C40 NbSi2 (space group P6222), averaged over orientations, single crystal with fully diffuse surfaces by RPBE + a Boltzmann size-effect model (remark: not checked against measurements; its bulk resistivity comes from a calculation that missed its lab check) => electrical resistivity at T = 295 K for a square cross-section interconnect line with 5 nm width 79.5 μΩ-cm, electrical resistivity at T = 295 K for a square cross-section interconnect line with 10 nm width 58.1 μΩ-cm, electrical resistivity at T = 295 K for a square cross-section interconnect line with 20 nm width 47.4 μΩ-cm, electrical resistivity at T = 295 K for a square cross-section interconnect line with 50 nm width 41.1 μΩ-cm
orthorhombic NiSi (space group Pmmn, #59), upper face (001), I along [100], single grain, diffuse surfaces (p = 0), lattice parameters with a less than b by r²SCAN + a Boltzmann size-effect model (remark: not checked against measurements; its bulk resistivity comes from a calculation that missed its lab check) => electrical resistivity at T = 295 K for a square cross-section interconnect line with 5 nm width 35.6 μΩ-cm, electrical resistivity at T = 295 K for a square cross-section interconnect line with 10 nm width 23.8 μΩ-cm, electrical resistivity at T = 295 K for a square cross-section interconnect line with 20 nm width 17.5 μΩ-cm
body-centered tetragonal In, no grain boundaries, completely diffuse surface scattering, orientation average by r²SCAN + SOC + a Boltzmann size-effect model (remark: not checked against measurements) => electrical resistivity at T = 295 K for a square cross-section interconnect line with 5 nm width 25.5 μΩ-cm, electrical resistivity at T = 295 K for a square cross-section interconnect line with 10 nm width 17.7 μΩ-cm, electrical resistivity at T = 295 K for a square cross-section interconnect line with 20 nm width 13.9 μΩ-cm, electrical resistivity at T = 295 K for a square cross-section interconnect line with 50 nm width 11.8 μΩ-cm
rhombohedral LaNi2Si (space group R-3m, #166), (10-10) single crystal, transport along [-12-10], fully diffuse surface scattering (p = 0) by r²SCAN + a Boltzmann size-effect model (remark: not checked against measurements; its bulk resistivity comes from a calculation that missed its lab check) => electrical resistivity at T = 295 K for a square cross-section interconnect line with 5 nm width 28.0 μΩ-cm, electrical resistivity at T = 295 K for a square cross-section interconnect line with 10 nm width 19.9 μΩ-cm, electrical resistivity at T = 295 K for a square cross-section interconnect line with 20 nm width 15.8 μΩ-cm
cubic LiRhAl2 (space group Fm-3m, #225), (111) single crystal, transport along [10-1], fully diffuse surface scattering (p = 0) by r²SCAN + a Boltzmann size-effect model (remark: not checked against measurements; its bulk resistivity comes from a calculation that missed its lab check) => electrical resistivity at T = 295 K for a square cross-section interconnect line with 5 nm width 25.5 μΩ-cm, electrical resistivity at T = 295 K for a square cross-section interconnect line with 10 nm width 16.9 μΩ-cm, electrical resistivity at T = 295 K for a square cross-section interconnect line with 20 nm width 12.6 μΩ-cm
hexagonal Li5Ni3N3 (space group P-62m, #189), (10-11) single crystal, transport along [-12-10], fully diffuse surface scattering (p = 0) by r²SCAN + a Boltzmann size-effect model (remark: not checked against measurements; its bulk resistivity comes from a calculation that missed its lab check) => electrical resistivity at T = 295 K for a square cross-section interconnect line with 5 nm width 874 μΩ-cm, electrical resistivity at T = 295 K for a square cross-section interconnect line with 10 nm width 456 μΩ-cm, electrical resistivity at T = 295 K for a square cross-section interconnect line with 20 nm width 247 μΩ-cm
Al6Re (space group Cmcm), (011) top surface, current in that plane and perpendicular to [100], single crystal with fully diffuse surfaces by r²SCAN + a Boltzmann size-effect model (remark: not checked against measurements; its bulk resistivity comes from a calculation that missed its lab check) => electrical resistivity at T = 295 K for a square cross-section interconnect line with 5 nm width 82.8 μΩ-cm, electrical resistivity at T = 295 K for a square cross-section interconnect line with 10 nm width 61.5 μΩ-cm, electrical resistivity at T = 295 K for a square cross-section interconnect line with 20 nm width 50.8 μΩ-cm
orthorhombic Al2NiSc (space group Cmcm, #63), no grain boundaries, completely diffuse surface scattering, orientation average by r²SCAN + a Boltzmann size-effect model (remark: not checked against measurements; its bulk resistivity comes from a calculation that missed its lab check) => electrical resistivity at T = 295 K for a square cross-section interconnect line with 5 nm width 56.3 μΩ-cm, electrical resistivity at T = 295 K for a square cross-section interconnect line with 10 nm width 37.4 μΩ-cm, electrical resistivity at T = 295 K for a square cross-section interconnect line with 20 nm width 27.8 μΩ-cm, electrical resistivity at T = 295 K for a square cross-section interconnect line with 50 nm width 22.3 μΩ-cm
cubic LiRhIn2 (space group Fm-3m, #225), no grain boundaries, completely diffuse surface scattering, orientation average by RPBE + a Boltzmann size-effect model (remark: not checked against measurements; its bulk resistivity comes from a calculation that missed its lab check) => electrical resistivity at T = 295 K for a square cross-section interconnect line with 5 nm width 29.2 μΩ-cm, electrical resistivity at T = 295 K for a square cross-section interconnect line with 10 nm width 19.6 μΩ-cm, electrical resistivity at T = 295 K for a square cross-section interconnect line with 20 nm width 14.8 μΩ-cm, electrical resistivity at T = 295 K for a square cross-section interconnect line with 50 nm width 12.1 μΩ-cm
fcc Rh, no grain boundaries, completely diffuse surface scattering, orientation average by r²SCAN + SOC + a Boltzmann size-effect model (remark: not checked against measurements) => electrical resistivity at T = 295 K for a square cross-section interconnect line with 5 nm width 11.2 μΩ-cm, electrical resistivity at T = 295 K for a square cross-section interconnect line with 10 nm width 7.93 μΩ-cm, electrical resistivity at T = 295 K for a square cross-section interconnect line with 20 nm width 6.28 μΩ-cm, electrical resistivity at T = 295 K for a square cross-section interconnect line with 50 nm width 5.35 μΩ-cm
tetragonal CaCu2Ge2 (space group I4/mmm, #139), (100) single crystal, in-plane transport perpendicular to [010], fully diffuse surface scattering (p = 0) by r²SCAN + a Boltzmann size-effect model (remark: not checked against measurements; its bulk resistivity comes from a calculation that missed its lab check) => electrical resistivity at T = 295 K for a square cross-section interconnect line with 5 nm width 22.0 μΩ-cm, electrical resistivity at T = 295 K for a square cross-section interconnect line with 10 nm width 14.8 μΩ-cm, electrical resistivity at T = 295 K for a square cross-section interconnect line with 20 nm width 10.9 μΩ-cm
orthorhombic Ca2MgPt2 (space group Immm, #71), (100) single crystal, transport along [010], fully diffuse surface scattering (p = 0) by r²SCAN + a Boltzmann size-effect model (remark: not checked against measurements; its bulk resistivity comes from a calculation that missed its lab check) => electrical resistivity at T = 295 K for a square cross-section interconnect line with 5 nm width 23.8 μΩ-cm, electrical resistivity at T = 295 K for a square cross-section interconnect line with 10 nm width 16.5 μΩ-cm, electrical resistivity at T = 295 K for a square cross-section interconnect line with 20 nm width 12.5 μΩ-cm
D022 Al3Hf, D0_22 structure, (001) single crystal, transport along [100], fully diffuse surface scattering (p = 0) by r²SCAN + a Boltzmann size-effect model (remark: not checked against measurements; its bulk resistivity comes from a calculation that missed its lab check) => electrical resistivity at T = 295 K for a square cross-section interconnect line with 5 nm width 44.3 μΩ-cm, electrical resistivity at T = 295 K for a square cross-section interconnect line with 10 nm width 26.8 μΩ-cm, electrical resistivity at T = 295 K for a square cross-section interconnect line with 20 nm width 17.7 μΩ-cm
L12 Pt3Ag (space group Pm-3m), (001) top surface, current in that plane and perpendicular to [100], single crystal with fully diffuse surfaces by r²SCAN + a Boltzmann size-effect model (remark: not checked against measurements; its bulk resistivity comes from a calculation that missed its lab check) => electrical resistivity at T = 295 K for a square cross-section interconnect line with 5 nm width 26.3 μΩ-cm, electrical resistivity at T = 295 K for a square cross-section interconnect line with 10 nm width 18.0 μΩ-cm, electrical resistivity at T = 295 K for a square cross-section interconnect line with 20 nm width 13.5 μΩ-cm
Heusler LiIrGa2, (110) single crystal, transport along [1-10], fully diffuse surface scattering (p = 0) by r²SCAN + a Boltzmann size-effect model (remark: not checked against measurements; its bulk resistivity comes from a calculation that missed its lab check) => electrical resistivity at T = 295 K for a square cross-section interconnect line with 5 nm width 33.7 μΩ-cm, electrical resistivity at T = 295 K for a square cross-section interconnect line with 10 nm width 25.3 μΩ-cm, electrical resistivity at T = 295 K for a square cross-section interconnect line with 20 nm width 21.2 μΩ-cm
hexagonal BaAg5 (space group P6/mmm, #191), (11-20) single crystal, transport along [0001], fully diffuse surface scattering (p = 0) by r²SCAN + a Boltzmann size-effect model (remark: not checked against measurements; its bulk resistivity comes from a calculation that missed its lab check) => electrical resistivity at T = 295 K for a square cross-section interconnect line with 5 nm width 24.7 μΩ-cm, electrical resistivity at T = 295 K for a square cross-section interconnect line with 10 nm width 18.2 μΩ-cm, electrical resistivity at T = 295 K for a square cross-section interconnect line with 20 nm width 15.2 μΩ-cm